Calculations on Zr2WO7 (space group P21) with r2SCAN+rVV10 yield a formation energy of -3.18 eV/atom.